Sn2Ge3Se2Te3 (space group Cm)
functional: DFT-PBEsol
unit cell dimension a: 21.96 Å
unit-cell parameter b: 4.178 Å
unit-cell parameter c: 6.019 Å
density: 6.212 g/cc
average nearest-neighbor distance ⟨d_NN⟩: 2.768 Å
lattice angle β of the conventional cell: 105.4 deg

Al11Ti3W2 (space group P4mm, no. 99), Sn(Al) (site 1 of 7), x_Sn = 9.09%
functional: DFT-PBEsol
unit cell dimension a: 3.882 Å
unit-cell parameter c: 16.59 Å
average nearest-neighbor distance at the 12-coordinate dopant site: 2.866 Å
relative change in volume per atom: 2.806 %

TiTaAlC (space group P-3m1)
functional: DFT-PBE
unit cell dimension a: 3.079 Å
unit-cell parameter c: 13.86 Å

Ti3Cr3S (space group Cm)
functional: DFT (LDA)
unit cell dimension a: 4.842 Å
unit-cell parameter b: 7.631 Å
unit-cell parameter c: 4.991 Å
density: 5.980 g/cc
average nearest-neighbor distance ⟨d_NN⟩: 2.275 Å
lattice angle β of the conventional cell: 92.86 deg